Computed values

According to ωB97X-D3(BJ), gaseous BaI (name: barium monoiodide) (remark: the neutral has a lower form) has a Ba-I distance of 2.928 Å.